Simulation summary

Compound & Theory & Relative energy (quartz form = 0) [kJ/mol per T] \\
\hline
cancrinite-type SiO$_{2}$ at 3 bar and 445 K & PBE-D3(BJ) & 10.4 \\